Calculated properties

We ran HSE06 on the Si–N complex (Si_Hf–N_O) in ordered Hf0.5Zr0.5O2 (space group Pc) (polar orthorhombic, layer-by-layer Hf/Zr ordering on (001), defect charge +2, total spin 1/2, O site (nearest neighbors: 2 Hf + 2 Zr, avg. 2.19 Å), defect point group ≈ C1) and found that its net spin on all the Hf atoms is 0.00 electrons, its net spin on all the N atoms is 0.69 electrons, its net spin on all the O atoms is 0.31 electrons, its net spin on all the Si atoms is 0.00 electrons and its net spin on all the Zr atoms is -0.01 electrons.
When the Zr–In complex (Zr_Hf–In_Hf) in monoclinic HfO2 (space group P21/c) (q = +1, S = 1, approximate C1 symmetry) is calculated with DD-PBE0 on HSE06 geometries, the net spin on all the Hf atoms is -0.05 electrons, the net spin on all the In atoms is 0.00 electrons, the net spin on all the O atoms is 2.07 electrons and the net spin on all the Zr atoms is -0.02 electrons.